Al3B3N3SbP2 (P31m)
functional: SCAN
average volume per atom: 12.3 Å3/atom